amorphous InGaZnO$_4$ generated with a cooling rate of 3 K/ps, O atom (of a hydroxyl; neighbours Zn at 2.05 Å (which has 5 O), Zn at 2.08 Å (5 O), In at 2.34 Å (5 O); H at 0.973 Å; 0.97 Å from the defect) at interstitial H (charge +1; as a hydroxyl; nearest metals Zn at 2.5 Å, Zn at 2.6 Å, In at 2.7 Å, Zn at 2.9 Å and Zn at 3.0 Å)
functional: r²SCAN
remark: not checked against measurements; a learned potential made the glass; without the cell's charged background, about 0.2 eV higher per unit of positive charge; with the core hole its sign may differ
initial-state contribution to the O 1s binding energy shift from the average over O atoms in the defect-free film: 0.85 eV
O 1s binding energy shift in the initial-state approximation, relative to the same atom without the defect: 1.05 eV